With DFT-r2SCAN, we obtain for a (011)-oriented surface of Nd-Ni-Ru compound NdNiRu in Imma (remark: on (011), with the saddle 1.01 eV below the gas) a r2SCAN H2S(g) dissociative chemisorption barrier of 0.00 eV.

Calculations on MnP-type PtSi(011) with DFT-r2SCAN (remark: on (011), with the saddle 0.36 eV below the gas) yield a r2SCAN H2S(g) dissociative chemisorption barrier of 0.00 eV.

With DFT-r2SCAN, we obtain for a (211)-oriented surface of ScNiB4 (scandium nickel boride) in Pbam (remark: on (211), with the saddle 0.58 eV below the gas) a r2SCAN H2S(g) dissociative chemisorption barrier of 0.00 eV.

Calculations on a (111)-oriented surface of Gd-Pd compound GdPd3 in Pm-3m with DFT-r2SCAN (remark: on (111), with the saddle 0.63 eV below the gas) yield a r2SCAN H2S(g) dissociative chemisorption barrier of 0.00 eV.

Calculations on a (210)-oriented surface of NiPdTe (nickel palladium telluride) in Pnma with DFT-r2SCAN (remark: on (210), with the saddle 0.02 eV below the gas) yield a r2SCAN H2S(g) dissociative chemisorption barrier of 0.00 eV.